## KYbSiS4 (P21)
optB88-vdW results
Yb spin moment: 0.55 Bohr magnetons